Formula	Space group	System	Functional	Remark	Result
Pd2AuAl	P4/mmm	-	HSE	-	theoretical band gap E_g 0.00 eV
Sc2SbTe	R-3m	-	MACE-MPA-0 (machine-learned potential)	-	formation energy per atom -1.07 eV atom⁻¹
In4AlP3Sb2	Imm2, orthorhombic	-	r²SCAN	-	conduction-band effective mass 0.06 m₀
GaP5	C2/c, monoclinic	at a pressure of 6 GPa	HSE06+D3(BJ)	-	mean density of states in a window of roughly ±0.4 eV centred on E_F 0.189 states/eV per atom
SrCu2O3	Pmmn, orthorhombic	uniaxial strain ε = -2% along [001]	BLYP	-	theoretical band gap E_g 0.00 eV
C18H16Cl2N4Pd	P-1, triclinic	-	DFT-LDA	doubtful	conduction-band effective mass 8.98 m₀
FeCo3Pd	P-1, triclinic	ordered P-1 structure with 62% unlike-atom pairs	EAM (force field)	-	Hill-averaged shear modulus G_H 46.03 GPa; E_VRH 126.4 GPa; max. Γ phonon freq. (computed cell) 280.2 cm-1; configurational energy (Cm ordering taken as zero) 0.347 meV per atom; Poisson's ratio (Hill) 0.373; longitudinal acoustic velocity (polycrystalline average) 4.939 km s⁻¹
Y3Co2Zn	P4/mmm, tetragonal	-	r²SCAN	-	B_0 69 GPa